Simulation summary

formula; system; method; remark; standard free energy change ΔG° at 25 °C [kJ mol⁻¹]
the aqueous conversion of [La(NO3)(H2O)7]²⁺ (square antiprismatic, singlet, ligand bound by 1 O) to [La(NO3)(H2O)6]²⁺ (dodecahedral, singlet, ligand bound by 2 O); "balanced by liquid water; ligand, in any protonation state: nitrate"; r2SCAN-D4/SMD//B3LYP-D4 with no outer waters; not checked against measurements; -5.3
aqueous conversion of [Ga(C2H4NO2)(OH)(H2O)3]⁺ (octahedral, singlet, ligand bound by 1 amine N and 1 carboxyl O) to [Ga(C2H4NO2)(OH)(H2O)2]⁺ (trigonal bipyramidal, singlet, ligand bound by 1 amine N and 1 carboxyl O); "balanced by liquid water; ligand, in any protonation state: glycinate"; LC-ωPBE-D3(BJ)/SMD//B3LYP-D4 with no outer waters; not checked against measurements; 11.2
aqueous conversion of [Zn(C2H8N2)2(H2O)2]²⁺ (octahedral, singlet, ligand bound by 4 amine N) to [Zn(C2H8N2)2(H2O)]²⁺ (trigonal bipyramidal, singlet, ligand bound by 4 amine N); "balanced by liquid water; ligand, in any protonation state: ethylenediamine"; LC-ωPBE-D3(BJ)/SMD//B3LYP-D4 with no outer waters; not checked against measurements; -8.4
aqueous conversion of [VOCl(OH)2(H2O)]⁻ (trigonal bipyramidal, doublet) to [VOCl(OH)2]⁻ (tetrahedral, doublet); balanced by liquid water; PBE0-D3(BJ)/SMD//B3LYP-D4 with no outer waters; not checked against measurements; 11.0
aqueous conversion of [CoF2(OH)(H2O)3] (octahedral, singlet) to [CoF2(OH)(H2O)2] (trigonal bipyramidal, quintet); balanced by liquid water; PBE0-D3(BJ)/SMD//B3LYP-D4 with no outer waters; "not checked against measurements; a closed shell was kept, though an open one is lower"; -50.7
aqueous conversion of [Co(CH3S)(H2O)5]⁺ (octahedral, quartet, ligand bound by 1 thiol S) to [Co(CH3S)(H2O)3]⁺ (tetrahedral, quartet, ligand bound by 1 thiol S); "balanced by liquid water; ligand, in any protonation state: methanethiolate"; ωB97M-V/SMD//B3LYP-D4 with no outer waters; not checked against measurements; 10.3
aqueous conversion of [Te(OH)3(H2O)2]⁺ (distorted square pyramidal, singlet) to [Te(OH)3(H2O)]⁺ (seesaw, singlet); balanced by liquid water; r2SCAN-D4/SMD//B3LYP-D4 with no outer waters; not checked against measurements; 0.6
aqueous conversion of [Zn(CH2N5)(OH)(H2O)2] (distorted tetrahedral, singlet, ligand bound by 1 ring N) to [Zn(CH2N5)(OH)(H2O)3] (trigonal bipyramidal, singlet, ligand bound by 1 ring N); "balanced by liquid water; ligand, in any protonation state: 5-aminotetrazolate"; r2SCAN-D4/SMD//B3LYP-D4 with no outer waters; not checked against measurements; -0.3
aqueous conversion of [Bi(C6H4O2)(H2O)3]⁺ (roughly square pyramidal, singlet, ligand bound by 2 phenolic O) to [Bi(C6H4O2)(H2O)4]⁺ (octahedral, singlet, ligand bound by 2 phenolic O); "balanced by liquid water; ligand, in any protonation state: catecholate"; r2SCAN-D4/SMD//B3LYP-D4 with no outer waters; not checked against measurements; 4.1
the aqueous conversion of [Cu(NO3)2(H2O)2]⁻ (tetrahedral, singlet, ligand bound by 2 O) to [Cu(NO3)2(H2O)]⁻ (T-shaped, singlet, ligand bound by 2 O); "balanced by liquid water; ligand, in any protonation state: nitrate"; r2SCAN-D4/SMD//B3LYP-D4 with no outer waters; not checked against measurements; -3.8
aqueous conversion of [Ni(H2O)6]³⁺ (octahedral, doublet) to [Ni(H2O)6]³⁺ (octahedral, quartet); -; LC-ωPBE-D3(BJ)/SMD//B3LYP-D4 with no outer waters; not checked against measurements; 42.4
aqueous conversion of [VO2(C4H6O6)(H2O)3]⁺ (octahedral, singlet, ligand bound by 1 carboxyl O, protonated at alcohol O ×2 and carboxyl O ×2) to [VO(C4H5O6)(OH)(H2O)2]⁺ (octahedral, singlet, ligand bound by 1 alcohol O and 1 carboxyl O, protonated at alcohol O and carboxyl O ×2); "balanced by liquid water; ligand, in any protonation state: L-tartrate"; ωB97M-V/SMD//B3LYP-D4 with 12 explicit outer waters and a learned potential's vibrations; "not checked against measurements; unsure by about 10 kJ/mol"; 16.0
aqueous conversion of [CaCl(H2O)6]⁺ (pentagonal bipyramidal, singlet) to [CaCl(H2O)5]⁺ (octahedral, singlet); balanced by liquid water; ωB97M-V/SMD//B3LYP-D4 with no outer waters; not checked against measurements; -3.5
change from six-coordinate octahedral [GeF5(H2O)]⁻ to five-coordinate trigonal bipyramidal [GeF5]⁻ in water (both spin singlets); balanced by liquid water; PBE0-D3(BJ)/SMD//B3LYP-D4 with no outer waters; not checked against measurements; 11.3
aqueous conversion of [Ce(C2O4)(OH)(H2O)4] (distorted capped trigonal prismatic, doublet, ligand bound by 2 carboxyl O) to [Ce(C2O4)(OH)(H2O)3] (octahedral, doublet, ligand bound by 2 carboxyl O); "balanced by liquid water; ligand, in any protonation state: oxalate"; r2SCAN-D4/SMD//B3LYP-D4 with no outer waters; "not checked against measurements; a structure keeps a stray imaginary mode; Ce's f orbital was held fixed, which can move it by several kJ/mol"; 11.9
aqueous conversion of [Ga(C6H5O2)(H2O)4]²⁺ (octahedral, singlet, ligand bound by 1 phenolic O and 1 phenolic OH, protonated at coordinated phenolic O) to [Ga(C6H5O2)(H2O)5]²⁺ (octahedral, singlet, ligand bound by 1 phenolic O, protonated at phenolic O); "balanced by liquid water; ligand, in any protonation state: catecholate"; PBE0-D3(BJ)/SMD//B3LYP-D4 with no outer waters; not checked against measurements; 3.8